Simulation summary

Within r2SCAN+rVV10, the etch reaction CdF2(s) + CH4(g) → CdF(CH3)(g) + HF(g) of CdF<sub>2</sub> bulk phase in Fm-3m is found to have an overall reaction energy per removed atom of 3.78 eV.
Within rev-vdW-DF2//r2SCAN+rVV10, the etch reaction ZrF4(s) + HBr(g) → ZrF3Br(g) + HF(g) of ZrF<sub>4</sub> bulk phase in C2/c (remark: only r2SCAN+rVV10 has a lab check's verdict) is found to have an overall reaction energy per removed atom of 2.12 eV.
The reaction Al* + 3 F* + 3 CH4(g) → Al vacancy + Al(CH3)3(g) + 3 HF(g) at a top Al atom (originally bonded to 5 F) on α-AlF<sub>3</sub> (11-20) (1.39 nm² cell) was studied in HSE06-D3(BJ)//r2SCAN+rVV10 (remark: r2SCAN+rVV10 missed its lab check on which materials etch), where its overall reaction energy per removed atom equals 9.48 eV.
The reaction Al* + 3 F* + 2 Hhfac(g) → Al vacancy + AlF(hfac)2(g) + 2 HF(g) at a top Al atom (originally bonded to 3 F and 3 O) on fluorinated α-Al2O3(0001), with 10.2 F per nm² (in a rebuilt form of the surface, 1.37 nm² cell) was studied in rev-vdW-DF2//r2SCAN+rVV10 (remark: r2SCAN+rVV10 missed its lab check on which materials etch; the starting site has a lower form; the surface has many rebuilt forms, and lower ones may exist), where its overall reaction energy per removed atom equals 3.20 eV.
Within RPBE//r2SCAN+rVV10, the etch reaction GaF3(s) + 3 HCl(g) → GaCl3(g) + 3 HF(g) of bulk GaF3 in R-3c (remark: only r2SCAN+rVV10 has a lab check's verdict) is found to have an overall reaction energy per removed atom of 0.06 eV.
The etch reaction MgCl2(s) + H2O(g) → MgCl(OH)(g) + HCl(g) of MgCl<sub>2</sub> bulk phase in R-3m was studied in ωB97M-V//r2SCAN+rVV10 (remark: only r2SCAN+rVV10 has a lab check's verdict), where its overall reaction energy per removed atom equals 3.54 eV.
The reaction Zr* + 4 F* + 2 HNMe2(g) → Zr vacancy + ZrF2(NMe2)2(g) + 2 HF(g) at a top Zr atom (originally bonded to 6 F) on β-ZrF<sub>4</sub> (100) surface (1.54 nm² cell) was studied in rev-vdW-DF2//r2SCAN+rVV10 (remark: r2SCAN+rVV10 missed its lab check on which materials etch), where its overall reaction energy per removed atom equals 4.79 eV.
Within RPBE//r2SCAN+rVV10, the reaction La* + 3 F* + 2 SiCl4(g) → La vacancy + LaFCl2(g) + 2 SiFCl3(g) at a top La atom (originally bonded to 9 F) on LaF<sub>3</sub>(0001) (1.33 nm² cell) (remark: r2SCAN+rVV10 missed its lab check on which materials etch) is found to have an overall reaction energy per removed atom of 2.29 eV.
Within rev-vdW-DF2//r2SCAN+rVV10, the etch reaction NiCl2(s) + N2H4(g) → NiCl2(N2H4)(g) of NiCl<sub>2</sub> bulk phase in R-3m (remark: only r2SCAN+rVV10 has a lab check's verdict) is found to have an overall reaction energy per removed atom of 0.87 eV.
Within HSE06-D3(BJ)//r2SCAN+rVV10, the reaction Al* + 3 F* + 2 Ga(NMe2)3(g) → Al vacancy + AlF(NMe2)2(g) + 2 GaF(NMe2)2(g) at a top Al atom (originally bonded to 4 F and 2 O) on amorphous AlOF (in a rebuilt form of the surface, 1.39 nm² cell) (remark: r2SCAN+rVV10 missed its lab check on which materials etch; one site of one small amorphous model) is found to have an overall reaction energy per removed atom of 5.79 eV.
Within ωB97M-V//r2SCAN+rVV10, the etch reaction ZnO(s) + 2 Hhfac(g) → Zn(hfac)2(g) + H2O(g) of bulk ZnO in P63mc (remark: only r2SCAN+rVV10 has a lab check's verdict; a structure isn't fully relaxed) is found to have an overall reaction energy per removed atom of 0.06 eV.
The reaction In* + 3 F* + 2 CH4(g) → In vacancy + InF(CH3)2(g) + 2 HF(g) at a top In atom (originally bonded to 6 F) on InF<sub>3</sub>(01-12) (1.17 nm² cell) was studied in HSE06-D3(BJ)//r2SCAN+rVV10 (remark: r2SCAN+rVV10 missed its lab check on which materials etch), where its overall reaction energy per removed atom equals 5.95 eV.
The etch reaction Ru(s) + 3 CO(g) → Ru(CO)3(g) of bulk Ru in P63/mmc was studied in r2SCAN+rVV10, where its overall reaction energy per removed atom equals -0.04 eV.
The reaction Hf* + 4 F* + CO(g) → Hf vacancy + HfF4(CO)(g) at a top Hf atom (originally bonded to 6 F) on HfF<sub>4</sub>(100) (1.52 nm² cell) was studied in RPBE//r2SCAN+rVV10 (remark: not checked against measurements), where its overall reaction energy per removed atom equals 0.69 eV.
Within HSE06-D3(BJ)//r2SCAN+rVV10, the etch reaction 1/2 In2O3(s) + 3 CH3OH(g) → In(OCH3)3(g) + 1.5 H2O(g) of In<sub>2</sub>O<sub>3</sub> bulk phase in Ia-3 (remark: only r2SCAN+rVV10 has a lab check's verdict) is found to have an overall reaction energy per removed atom of 2.81 eV.
Within RPBE//r2SCAN+rVV10, the reaction Sc* + 3 F* + 2 pyridine(g) → Sc vacancy + ScF3(py)2(g) (py = pyridine) at a top Sc atom (originally bonded to 5 F) on (100) ScF<sub>3</sub> at the fivefold site (1.62 nm² cell) (remark: not checked against measurements; the vacancy's form may be peculiar to r2SCAN+rVV10) is found to have an overall reaction energy per removed atom of 2.77 eV.
The reaction Zn* + 2 F* + CO(g) → Zn vacancy + ZnF2(CO)(g) at a top Zn atom (originally bonded to 5 F) on ZnF<sub>2</sub>(110) (1.65 nm² cell) was studied in ωB97M-V//r2SCAN+rVV10 (remark: not checked against measurements), where its overall reaction energy per removed atom equals 3.64 eV.
The reaction Ni* + 2 F* + 2 Al(CH3)3(g) → Ni vacancy + Ni(CH3)2(g) + 2 AlF(CH3)2(g) at a top Ni atom (originally bonded to 5 F) on NiF<sub>2</sub>(110) (1.20 nm² cell) was studied in HSE06-D3(BJ)//r2SCAN+rVV10 (remark: r2SCAN+rVV10 missed its lab check on which materials etch; another spin state is close in energy), where its overall reaction energy per removed atom equals 3.71 eV.
Within rev-vdW-DF2//r2SCAN+rVV10, the reaction Pd* + 2 Cl* + CO(g) → Pd vacancy + PdCl2(CO)(g) at a top Pd atom (originally bonded to 4 Cl) on α-PdCl2(110) (1.55 nm² cell) (remark: not checked against measurements) is found to have an overall reaction energy per removed atom of 2.81 eV.
The reaction Zr* + 4 F* + pyridine(g) → Zr vacancy + ZrF4(py)(g) (py = pyridine) at a top Zr atom (originally bonded to already come out onto the surface, 6.4 Å from its site, and has 6 F) on fluorinated m-ZrO<sub>2</sub>(-111) with 18.0 F/nm² (in a rebuilt form of the surface, 1.33 nm² cell) was studied in ωB97M-V//r2SCAN+rVV10 (remark: not checked against measurements; the surface has many rebuilt forms, and lower ones may exist; the surface is metastable, as it has a lower form), where its overall reaction energy per removed atom equals 1.41 eV.
The reaction Hf* + 4 CH3COOH(g) → Hf vacancy holding 4 H + Hf(CH3COO)4(g) at a top Hf atom (originally bonded to 6 O) on bare monoclinic HfO2(-111) (1.31 nm² cell) was studied in RPBE//r2SCAN+rVV10 (remark: r2SCAN+rVV10 missed its lab check on which materials etch; the last uptake includes an O atom's return to its site), where its overall reaction energy per removed atom equals -1.33 eV.
The reaction Ga* + 3 F* + 2 NMe3(g) → Ga vacancy + GaF3(NMe3)2(g) at a top Ga atom (originally bonded to 3 F and 2 O) on fluorinated β-Ga2O3(010), with 11.6 F per nm² (1.37 nm² cell) was studied in RPBE//r2SCAN+rVV10 (remark: not checked against measurements; the surface is metastable, as it has a lower form), where its overall reaction energy per removed atom equals 0.44 eV.
The reaction Ti* + 4 F* + 2 HCl(g) → Ti vacancy + TiF2Cl2(g) + 2 HF(g) at a top Ti atom (originally bonded to 4 O and 2 F) on (101) facet of anatase TiO<sub>2</sub>, fluorinated with 10.3 F per nm² (1.16 nm² cell) was studied in ωB97M-V//r2SCAN+rVV10 (remark: r2SCAN+rVV10 missed its lab check on which materials etch), where its overall reaction energy per removed atom equals 4.08 eV.
The reaction Hf* + 4 Cl* + 2 CH4(g) → Hf vacancy + HfCl2(CH3)2(g) + 2 HCl(g) at a top Hf atom (originally bonded to 4 O and 3 Cl) on chlorinated (-111) facet of m-HfO<sub>2</sub> carrying 9.2 Cl per square nanometre (1.31 nm² cell) was studied in HSE06-D3(BJ)//r2SCAN+rVV10 (remark: r2SCAN+rVV10 missed its lab check on which materials etch; includes the strain of a crowded layer; may include a rearrangement of the surface), where its overall reaction energy per removed atom equals 6.08 eV.